First-principles data

Q: What does HSE06+D3(BJ) give for BiSb₂ScSe₂Te₄ in No. 6?
A: The directionally averaged hole effective mass (harmonic mean) is 0.161 m0, the frequency of the highest optical mode at Γ in the computed cell is 246.7 1/cm and the enthalpy of mixing ΔH_mix from the Pm end members ScSb₃Se₂Te₄ and ScBi₃Se₂Te₄ is -1.869 meV/atom.